DFT results

SiO$_{2}$ on Si$_{0.75}$Ge$_{0.25}$(001) pseudomorphic to Si, Si dangling bond (backed by two Si and one Ge, a centre of the Pb family) with B in place of the Si near the interface, distance from interface 1 into the Si$_{0.75}$Ge$_{0.25}$: 0.9 Å; HSE (remark: one site in one model; shallow levels aren't counted); stable charge with the Fermi level at the VBM of Si0.75Ge0.25 0.00 e; stable charge with the Fermi level at the CBM of Si0.75Ge0.25 -1 e
a Si vacancy near the interface of HfO2/SiO2 on Si0.75Ge0.25(001) strained to Si, 1.7 Å into the Si0.75Ge0.25 from interface 1, the upper (001) face of Si0.75Ge0.25 against SiO2, at a site bonded to 1 Ge + 3 Si; r²SCAN (remark: one site in one model; shallow levels aren't counted; a nearby site is lower; a lower state of another sort isn't counted; includes a wider rearrangement of the stack); stable charge with the Fermi level at the VBM of Si0.75Ge0.25 0.00 e; stable charge with the Fermi level at the CBM of Si0.75Ge0.25 -1 e